ScNi2Ga/aluminum nitride (000-1) | DFT (r2SCAN) | energy per unit interface area 0.79 J/m²
zinc tin phosphide (110) [I-42d] on cadmium fluoride (110) [Fm-3m] | r²SCAN+rVV10 with HSE06 band edges | valence-band offset (ZnSnP2 minus CdF2) 4.38 eV | conduction-band offset (ZnSnP2 minus CdF2) 0.87 eV
niobium gallium carbide (0001) [P6_3/mmc]/KSmS2 (0001) [R-3m] interface | r²SCAN+rVV10 | minimum atom–atom distance between film and substrate 3.60 Å | interface dipole 2.48 eV
In0.3125Ga0.6875As0.25P0.75/GaAs0.5P0.5 heterostructure, pseudomorphic on GaAs(001) | HSE06 with spin–orbit coupling | conduction-band offset (GaAs0.5P0.5 minus In0.3125Ga0.6875As0.25P0.75) 0.154 eV | valence-band offset (In0.3125Ga0.6875As0.25P0.75 minus GaAs0.5P0.5) -0.152 eV | calculated band gap Eg of In0.3125Ga0.6875As0.25P0.75 1.732 eV | calculated band gap Eg of GaAs0.5P0.5 1.734 eV
Mo0.5W0.5Se2/tungsten ditelluride van der Waals heterostructure | r²SCAN+rVV10 | interlayer binding energy per unit area 17.35 meV/Å^2 | interfacial distance 3.719 Å | interface dipole 0.042 eV
VRh/zinc sulfide (110) | r²SCAN with HSE06 band edges (remark: this method failed its lab check) | φBn 1.29 eV | φBp 2.07 eV
interstitial Cl at the PtSi(001)/Si(001) interface, 0.84×10¹⁴ cm⁻² | DFT (r2SCAN) (remark: another sort of site lies lower; the Fermi level reaches a band edge; an idealized interface; this method failed its lab check) | dopant-induced shift of the electron Schottky barrier -0.06 eV
Si0.03125Ge0.96875/silicon heterostructure, pseudomorphic on Ge(001) | HSE06 with spin–orbit coupling | conduction-band offset (Si minus Si0.03125Ge0.96875) -0.767 eV | valence-band offset (Si0.03125Ge0.96875 minus Si) 0.503 eV | calculated band gap Eg of Si0.03125Ge0.96875 0.733 eV | calculated band gap Eg of Si 0.469 eV